Crystal  Symmetry  Case  Method  Result
Ba2GeSiP4  P21/m  -  DFT (r2SCAN)  volume per atom 25.2 Å³/atom
Be4As2S  I-4m2  (100) facet  r²SCAN+rVV10  γ_surf 0.79 J m-2
FeSiN2  Pna21  -  DFT (r2SCAN)  maximum on-site magnetic moment 3.09 μB; μ_0M_s 0.00 T; energy advantage of parallel spin alignment over the best alternative arrangement -73 meV per magnetic atom
Ag3Ga2P3  P3  -  r²SCAN+rVV10  magnetic moment per atom 0.00 μB/atom
Tl2Hg2Cd4Te7  P42nm  -  r²SCAN+rVV10  mass per unit volume 6.74 g/cm³; energy above the convex hull of competing phases 54 meV atom⁻¹; cohesive energy of the solid 2.28 eV/atom
CuIn2Si2N5  P21  -  DFT (r2SCAN)  calculated E_gap 0.56 eV
r-BS  R-3m  -  r²SCAN+rVV10  formation energy -0.49 eV/atom
NiPd11Tl4H3  P4/mmm  double counting: fixed, bands: r2scan, kelvin: 600  r²SCAN+DMFT at 600 K with a fixed double counting  spectral weight on magnetic ions normalised to the total at the poorer edge of the DMFT energy gap, assigned 0 if there is no gap or a broad band sets it 0.00 %
Sr2LaSi  P21/c  -  DFT (r2SCAN)  formation energy -0.39 eV/atom
Ca3MnAsF5  R-3m  -  r²SCAN+U  volume per atom 16.0 Å³/atom
GeTaN3  P21/m  -  DFT (r2SCAN)  mass per unit volume 8.04 g/cm³; energy above the convex hull of competing phases 58 meV atom⁻¹; cohesive energy of the solid 5.94 eV/atom
Bi4O5S  P-1  -  r²SCAN+rVV10  mass per unit volume 8.60 g/cm³; energy above the convex hull of competing phases 59 meV atom⁻¹; cohesive energy of the solid 3.92 eV/atom
Fe2(P2O7)Cl2  P-3  -  r²SCAN+U  maximum on-site magnetic moment 3.83 μB; μ_0M_s 0.00 T; energy advantage of parallel spin alignment over the best alternative arrangement -6 meV per magnetic atom
TiTa2VCr5  P-3m1  compare: elements  DFT (PBEsol)  PBEsol band gap 0.00 eV
Mo3O4F4  P3m1  -  r²SCAN+rVV10  elastic shear modulus 28 GPa; Young's modulus E 71 GPa
V2ZnB3  Cmcm  -  DFT (PBEsol)  K_0 212 GPa
Ba2CePdO6  Fm-3m  -  hybrid DFT (HSE06)  magnetic moment per atom 0.00 μB/atom
Be3Sb2P4  P-1  -  r²SCAN+rVV10  formation energy -0.23 eV/atom
InGaS  P3m1  -  r²SCAN+rVV10  magnetic moment per atom 0.00 μB/atom
CrSi  P213  double counting: fixed, bands: pbesol, kelvin: 600  PBEsol+DMFT at 600 K with a fixed double counting  spectral weight on magnetic ions normalised to the total at the poorer edge of the DMFT energy gap, assigned 0 if there is no gap or a broad band sets it 0.00 %
Ti2MnSb3  P63/mmc  (10-10) surface  DFT (r2SCAN)  work function Φ 4.75 eV
1T-Sc2CCl2  P-3m1  -  r²SCAN+rVV10  mass per unit volume 3.18 g/cm³; energy above the convex hull of competing phases -58 meV atom⁻¹; cohesive energy of the solid 5.61 eV/atom
LuY5Cu6Ge6  R3  no spin  r²SCAN+rVV10  K_0 91 GPa
CuCd3Os4O13F  Cm  -  r²SCAN+U  volume per atom 11.9 Å³/atom